* GaMn2C (R-3m): r2SCAN slowest magnon speed 25 km/s
* Zr3GeO8 (I-42m), Nb_Zr, Wyck. 2a, frac. coords. 0 0 0, most defect-favoring growth limit: r2SCAN with HSE06 band edges formation energy with Fermi level in mid gap 0.22 eV
* GaCrV2 (P42/mmc): r2SCAN + spin-orbit coupling orbital moments (spins along [1 −1 −0.05], V) -0.018 μB, orbital moments (spins along [1 −1 −0.05], Cr) -0.013 μB, orbital moments (spins along [110], Cr) -0.012 μB
* V12CrAl3 (Pmmm): r2SCAN + spin-orbit coupling orbital moments (spins along b, Cr) -0.015 μB, orbital moments (spins along c, Cr) -0.015 μB
* TiSrTeO6 (P312): r2SCAN rms displacement at 298 K (O, c) 0.093 Å, rms displacement at 298 K (O, perpendicular to c) 0.087 Å
* Zr8Rh3Ag (P4/mmm): r2SCAN electrons outside the atoms per formula unit 0.38
* V5Sb4 (I4/m): r2SCAN + spin-orbit coupling orbital moments (spins along c, Sb) 0.004 μB, orbital moments (spins along a, Sb) 0.001 μB
* Cu3IrSc4 (P4/mmm), 193Ir Mössbauer spectrum: r2SCAN quadrupole splitting (Ir) -0.16 mm/s, field gradient Vzz (Ir) -1.02 ×10²¹ V/m², field gradient's asymmetry (Ir) 0.00
* ZrSr4N4 (P-1): r2SCAN + spin-orbit coupling (remark: The undoped crystal's own electrons and holes change the coefficient by 10 μV/K or more up to 10¹⁸ per cm³ at 900 K, and the second set's often at heavier doping and lower temperature too. Those values hang on the gap, and on giving electrons and holes the same relaxation time. r2SCAN usually makes a gap too narrow. HSE06 gives these bands a gap of 1.76 eV) undoped Seebeck coefficient (600 K) -854 μV/K
* WSc2O6 (P42/mnm), Va_Sc: r2SCAN with HSE06 band edges unpaired electrons (charge +1) 0.00, unpaired electrons (charge 0) 1, unpaired electrons (charge -1) 0.00
* AlCo8 (I4/mmm): r2SCAN + spin-orbit coupling magnetic anisotropy constant -0.15 MJ/m³, magnetic anisotropy energy -0.012 meV per magnetic atom
* CrCo2Zn2 (I4/mmm): r2SCAN + spin-orbit coupling magnetic anisotropy constant -0.078 MJ/m³, magnetic anisotropy energy -0.0097 meV per magnetic atom
* Hf2Al2Ca2O9 (Pbcn), Hf_Al, in the growth environment that most promotes this defect: r2SCAN with HSE06 band edges formation energy with Fermi level at valence band top (charge +1) -3.14 eV, formation energy with Fermi level at valence band top (charge 0) 2.57 eV, formation energy with Fermi level at valence band top (charge -1) 8.41 eV, formation energy with Fermi level at valence band top (charge -2) 14.40 eV, formation energy with Fermi level at valence band top (charge -3) 20.91 eV
* BaAlOsO6 (P312): r2SCAN field gradient's asymmetry (Al) 0.18
* TiAl3(112) on SiO2(101) (P41212): r2SCAN+rVV10 interface dipole 0.56 eV
* Nb2FeIr5 (Amm2): r2SCAN + spin-orbit coupling orbital moments (spins along c, Fe) 0.089 μB
* diamond-cubic Ge (Fd-3m), interstitial Ti: HSE06 transition level above valence band (+2/+1) 0.19 eV, transition level below conduction band (+2/+1) 0.57 eV
* Cu2YCeO2S2 (P4mm): r2SCAN volume 15.8 Å³/atom
* ZnCo6Fe (P-6m2): r2SCAN + spin-orbit coupling magnetic anisotropy constant 2.41 MJ/m³, magnetic anisotropy energy 0.19 meV per magnetic atom, magnetic anisotropy field 3.5 T, magnetic hardness parameter 1.01, bound on the energy product 594 kJ/m³
* Zn5PtZr6 (Immm): r2SCAN field gradient Vzz (Pt) 2.36 ×10²¹ V/m², field gradient's asymmetry (Pt) 0.07
* Ga3Ca3Ge3O14 (P321): HSE06 computed band gap 0.24 eV
* NaKS (Pnma), K_i, in the growth environment that most promotes this defect: r2SCAN with HSE06 band edges formation energy with Fermi level in mid gap 0.87 eV
* Bi(0001) on La2O3(0001) (A-type sesquioxide structure): r2SCAN+rVV10 spacing 2.99 Å
* Ga4CaBa5 (C2/m): r2SCAN field gradient Vzz (Ca) 6.06 ×10²¹ V/m², field gradient's asymmetry (Ca) 0.42, quadrupole coupling size (Ca) 5.97 MHz, highest NQR line (Ca) 1.26 MHz